First-principles data

r2SCAN gives Mg6CuGa2 [P-62m] a mean atomic volume of 19.0 Å³ per atom.
r2SCAN+rVV10 shifted to the HSE06 gap predicts that NaAg2HfF8 [P2/m] has a refractive index extrapolated to infinite wavelength of 1.97, a high-frequency dielectric constant of 3.86, a refractive index n (λ = 589 nm) of 1.34, a long-wavelength Δn of 1.065, a birefringence Δn at 589 nm of 0.823 and a direct optical absorption onset E_onset at 1 μm⁻¹ of 1.18 eV.